DFT-LDA gives a (110)-oriented surface of CuAgTi2 (space group P4mm, no. 99) (film thickness 4.5 Å) an E_vac − E_F of 4.44 eV.
GGA-PBE gives a neutral Al-site vacancy (VAl) (next to 8 Al, 1 Nb and 3 Ta) in ordered Ta0.5Nb0.5Al3 (space group C2/m, no. 12) (supercell size: 24 atoms) a density of states N(E) averaged over approximately E_F ± 0.4 eV of 0.379 states/eV per atom.
r²SCAN predicts that a (100)-oriented surface of LiZr (space group P4/nmm, no. 129) (film thickness 9.0 Å) has a density of states N(E) averaged over approximately E_F ± 0.2 eV of 0.781 states/eV per atom.
GGA-PBE gives a neutral H interstitial defect (H(i)) in Al5GaN6 (space group Cm, no. 8) (supercell size: 36 atoms) a displacement d_max of the most displaced host atom of 0.500 Å.